CoCu2S4Sn in Fmm2, orthorhombic, -3% uniaxial strain along [010] by GGA-PBEsol => largest spin moment on one atom 1.845 μB, energy relative to the unstrained cell 4.880 meV/atom, uniaxial stress, positive in tension -2.645 GPa
MnO3Zr in R3c, rhombohedral by LDA => largest spin moment on one atom 4.168 μB
Co4GeMn3 in Cmcm, orthorhombic by r²SCAN => largest spin moment on one atom 3.192 μB, energy relative to the I4/mmm order 1.912 meV/atom
CrO8SSe in Cm, monoclinic by HSE06+D3(BJ) => largest spin moment on one atom 2.085 μB
CuF4Ge in C2/c, monoclinic, on the lattice of MnGeF4 by GGA-PBEsol => largest spin moment on one atom 0.658 μB
Gd2MoO6 in I-42m, tetragonal, at 4 GPa by GGA-PBEsol => largest spin moment on one atom 6.780 μB
F6InMoNa in P312, trigonal, on the lattice of NaInTiF6 by r²SCAN (remark: doubtful: the cell isn't fully relaxed) => largest spin moment on one atom 1.807 μB
La2MgMnO6 in R-3, rhombohedral by r2SCAN+rVV10 => largest spin moment on one atom 2.585 μB, orbital moment of the most magnetic element -0.016 μB